When an In atom (neighbours O at 2.09, 2.10, 2.18, 2.18 and 2.21 Å; nearest metal Zn at 3.26 Å; 4.86 Å from the defect) at an O vacancy (charge +1; the missing O was bonded to 2 In and 1 Ga; nearest metals In at 2.1 Å, In at 2.2 Å, Ga at 3.0 Å, In at 3.2 Å and Ga at 3.5 Å) in InGaZnO4 in the amorphous phase is calculated with HSE06 on r2SCAN geometries (remark: not checked against measurements; a learned potential made the glass; it may ionize in a larger cell; this method's Ga and In couplings were 30 to 70% too small in two measured radicals; the isotropic part lacks core polarization; this form is never the stable one in HSE06), the A_iso(¹¹⁵In) is 235 MHz, the smallest-magnitude principal value of the ¹¹⁵In hyperfine tensor is 229 MHz, the ¹¹⁵In HFCC (intermediate-magnitude principal component) is 230 MHz and the ¹¹⁵In A-tensor principal value (largest by absolute value) is 247 MHz.